{"compound": "nitrosyl hexafluorophosphate", "space_group": "Cm", "method": "HSE06+D3", "average volume per atom [Å3/atom]": 12.4}
{"compound": "Li2Si2O5", "space_group": "Pbcn", "method": "DFT-r2SCAN", "lattice thermal conductivity along the most conductive direction at 300 K (BTE, r2SCAN) [W/(m K)]": 9.57}
{"compound": "Rh₅Si₃", "space_group": "Pbam", "method": "DFT-PBEsol", "ρ [g/cc]": 9.56, "energy above the convex hull of competing phases [meV/atom]": 17, "total DOS at the Fermi energy [per eV per atom]": 0.55, "experiment": "density = 9.47 g/cm³ (Rh5Ge3 type)"}
{"compound": "BaZr₂Ti₄O₁₃", "space_group": "C2/m", "method": "r2SCANh", "magnetic moment per atom [μB/atom]": 0.00}